First-principles data

The (100) surface of beta-AgMgSb (space group P4/nmm) (11.1 Å film) was studied in PBE+D3, where its DOS within ~0.2 eV of EF equals 0.154 states/eV per atom.
A neutral scandium vacancy (V_Sc) (site 3 of 3) in trigonal YSc₅N₆ (space group P-3m1, no. 164) (36-atom simulation cell) was studied in LDA, where its average outward breathing displacement of the defect's nearest neighbours equals 0.163 Å and its max. displacement of host atoms equals 0.165 Å.
Within PBE0@PBE, a two-dimensional (2D) nanosheet of trigonal Sb₂Cl₃I₃ (space group P31m, no. 157) (1L) (remark: doubtful) is found to have a VBM depth below vacuum of 7.77 eV.
A neutral F vacancy (site 4 of 4) in MnNi3F8 (space group P2/m) (24-atom cell) was studied in PBEsol, where its average outward breathing displacement of the defect's nearest neighbours equals -0.022 Å and its max. displacement of host atoms equals 0.115 Å.
Within PBE, hexagonal LiAuSn (11-20) (space group P6₃/mmc, no. 194) (4.7 Å slab) is found to have a surface energy per unit area of 0.60 J/m².
Within LDA, C49 titanium disilicide (001) (8.9 Å slab) is found to have a DOS within ~0.2 eV of EF of 0.353 states/eV per atom.
Within PBEsol+D3(BJ), the (0001) surface of quartz (silicon dioxide) (space group P3₁21, no. 152) (5.5 Å slab) (remark: doubtful: it includes the strain energy of another functional's geometry) is found to have a surface energy per unit area of 2.43 J/m². Experimentally, SiO2 (quartz, P3121) has a mean surface energy of 0.78 J/m² (powder).
Within r2SCAN, Cs3As2I9 (space group P-3m1) (remark: doubtful) is found to have a harmonic mean of the directional hole effective masses of 0.958 m₀.